Simulation summary

compound; space group; system; theory; average frequency-normalised phonon broadening at 300 K from Boltzmann transport in r2SCAN with a modified mass for one element [%]; off-diagonal share of the phonon thermal conductivity at 300 K from r2SCAN Boltzmann transport with one atomic species assigned a different mass [%]; r2SCAN BTE 4ph share of heat-carrying phonon scattering at T = 300 K with mass substitution on one element [%]; mean free path above which phonons carry half of the heat at 300 K (Boltzmann transport equation, r²SCAN, altered mass for one element) [nm]
NaLa6OsI12; R-3; temperature: 300, mass of: Na, mass: 133.0; Boltzmann equation in r2SCAN, with Na's mass set to 133; 3.90; 15.00; 14.0; 36.9
Zr3AuS; Cmcm; temperature: 300, mass of: S, mass: 91.0; Boltzmann equation in r2SCAN, with S's mass set to 91; 2.04; 5.34; 5.9; 12.2
MnSbO4; P2_1/c; temperature: 300, mass of: Sb, mass: 180.9; Boltzmann equation in r2SCAN, with Sb's mass set to 180.9; 1.18; 1.85; 2.3; 53.1
Pt2InSe3; P-3m1; temperature: 300, mass of: Se, mass: 195.0; Boltzmann equation in r2SCAN, with Se's mass set to 195; 1.51; 7.48; 7.3; 18.1